Ti5Si (R32), at 5 GPa | PET-OMAD-S (machine-learned potential) | volume: 15.1 A^3/atom
Pb₆S₅Se (C2/m, No. 12) | DFT-PBEsol | volume: 26.2 A^3/atom